## Sc$_{2}$AlN$_{3}$ (space group Immm)
AK13 results
calculated smallest direct gap: 2.259 eV

## Ca$_{3}$HgZn$_{2}$Te$_{6}$ (space group P3m1)
HSE06 results
calculated smallest direct gap: 1.341 eV

## CdZn$_{3}$S$_{3}$Te (space group Cm)
revPBE0 results
calculated smallest direct gap: 1.931 eV

## InAl$_{2}$N$_{3}$ (space group P$\bar{3}$m1)
TASK results
calculated smallest direct gap: 4.143 eV